DFT (PBE) run on InGa2AlS6 in R3 finished: ΔHf = -0.62 eV atom⁻¹
PET-OMAD-S (machine-learned potential) run on TiHf₂SiO₈ in I-4m2, no. 119, +2.4% [110]/[001] shear strain finished: strain energy = 1.144 meV atom⁻¹, shear component of the stress tensor = 1.383 GPa
GFN1-xTB (tight binding) run on InGa2SbN4 in P-42m (remark: without LO-TO splitting) finished: highest-frequency Γ mode without LO–TO splitting = 549 1/cm
PBE+D3(BJ) run on ordered MoReS₃.₅Se₀.₅ in P3m1, no. 156 finished: ΔHf = -0.66 eV atom⁻¹
SevenNet-l3i5 (machine-learned potential) run on cesium lithium gallium iodide Cs₂LiGaI₆ in P4/mmm, no. 123 finished: cell volume per atom = 42.1 Å³ per atom
DFT (PBEsol) run on barium copper ruthenium arsenide BaCuRuAs₂ in I-4m2, no. 119 finished: electronic DOS in a window of about ±0.4 eV centered on the Fermi energy = 0.755 states/eV per atom
SevenNet-l3i5 (machine-learned potential) run on tantalum tungsten carbide Ta₃WC₄ in P-1, no. 2, C2/m configuration, 42% heteroatomic pairs finished: relative energy vs. C2/c ordering = 2.552 meV atom⁻¹
LAK run on platinum nickel silicide PtNi₃Si₈ in R-3m, no. 166 finished: electronic DOS in a window of about ±0.4 eV centered on the Fermi energy = 0.264 states/eV per atom
DFT (PBEsol) run on ordered W₀.₅Mo₀.₅O₃ in P4/nmm, no. 129 finished: ΔHf = -2.08 eV atom⁻¹
SevenNet-l3i5 (machine-learned potential) run on Ti₁₂BCSi₄ in P-62m, no. 189, -0.8% equibiaxial strain in (0001) finished: strain energy = 1.429 meV atom⁻¹, mean in-plane stress (negative in compression) = -2.000 GPa
MS2 run on zirconium tantalum germanide ZrTaGe₂ in Pmmm, no. 47 (remark: doubtful: the average over energy may be far from the value at the Fermi level itself, and can even change the other way) finished: electronic DOS in a window of about ±0.2 eV centered on the Fermi energy = 0.510 states/eV per atom
DFT (PBE) run on In3GaO6 in R-3 finished: crystallographic density Dx = 6.862 g/cm³, average distance from each atom to its closest neighbor = 2.078 angstrom, unit-cell edge length a = 5.438 angstrom, lattice parameter c = 28.92 angstrom
DFT (PBEsol) run on InBN₂ in P3m1, no. 156 (remark: doubtful) finished: static dielectric constant = 24.4
DFT (PBE) run on SnCuO2, sheet, -1.6% uniaxial strain along a shortest lattice vector finished: strain energy = 1.698 meV atom⁻¹, uniaxial membrane stress (negative in compression) = -0.893 N/m
DFT (PBEsol) run on wurtzite indium(III) arsenide in P6₃mc, no. 186, -2% equibiaxial strain in (0001) finished: strain energy = 8.552 meV atom⁻¹, mean in-plane stress (negative in compression) = -2.490 GPa
SevenNet-0 (machine-learned potential) run on europium lead sulfide EuPbS₂ in R-3m, no. 166 (remark: without LO-TO splitting) finished: highest-frequency Γ mode without LO–TO splitting = 224 1/cm
MACE-MPA-0 (machine-learned potential) run on NiCuAl₂ intermetallic in P4/mmm, no. 123, +2.4% equibiaxial strain in (001) finished: strain energy = 3.917 meV atom⁻¹, mean in-plane stress (negative in compression) = 2.186 GPa
PET-OMAD-S (machine-learned potential) run on hafnium molybdenum nitride HfMoN₂ in P-6m2, no. 187 (remark: without LO-TO splitting) finished: highest-frequency Γ mode without LO–TO splitting = 556 1/cm
DFT (PBE) run on manganese monogermanide in P2₁3, no. 198, under biaxial strain of +1.5% in the (001) plane, other dimensions fixed finished: total magnetic moment per atom = 1.02 μ_B/atom; vs experiment: unstrained MnGe (B20, P213): saturation moment per atom = 0.95 μB (in a saturating field, 5 K, approximate; field-induced technical saturation above about 13 T, helimagnet, magnetization curves)
DFT (r2SCAN) run on FeAgC₂O₆ in R-3, no. 148 (remark: not the ground state; doubtful) finished: average electron effective mass = 2.07 m_e
DFT (PBE) run on rock-salt SrS in Fm-3m, +2.4% biaxial strain in the (110) plane finished: crystallographic density Dx = 3.453 g/cm³, average distance from each atom to its closest neighbor = 3.046 angstrom, shortest S–neighbor distance in the first coordination shell = 3.046 angstrom, distance from sulfur to the furthest atom in its first coordination sphere = 3.104 angstrom, perpendicular strain ε⊥ along the (110) normal = -1.418 %; vs experiment: unstrained SrS (Fm-3m): density = 3.643 g/cm³
r²SCAN+D3(BJ)-ATM run on Ti2ZrTa2Si5 in R3m finished: ΔHf = -0.37 eV atom⁻¹
mBJ run on Ga3Sc2AlPN5 in P3 finished: calculated lowest direct band-gap energy E_dir = 3.283 eV
DFT (r2SCAN) run on ordered Ge₀.₄Sn₀.₆ in R-3m, no. 166 finished: cell volume per atom = 30.1 Å³ per atom